{"formula": "Bi2Te2Se", "sg": "R-3m", "case": "2D sheet, 2 monolayers", "xc": "revPBE+D3", "ionization energy [eV]": 5.07}
{"formula": "NaLi5P2", "sg": "P3m1", "xc": "GGA-PBEsol", "lattice constant a [Å]": 4.301, "lattice constant c [Å]": 8.029, "density [g/cm³]": 1.544, "mean distance to the nearest neighbour [Å]": 2.528, "shortest distance between two atoms [Å]": 2.484}
{"formula": "GaAs (gallium arsenide)", "case": "(110)-oriented film, ca. 10 Å thick", "xc": "r²SCAN", "ionization energy [eV]": 5.24}
{"formula": "Zr8SiCN6", "sg": "C2/m", "xc": "revTPSS", "density of states within about 0.4 eV of the Fermi level [states/eV per atom]": 0.325}